At the r2SCAN+SOC level, YPdZn4 (space group R3m) shows a volume of 16.6 Å³ per atom.

At the WC level, ZrMn2B4 (space group Imm2) shows a net moment of 0.51 μB per atom.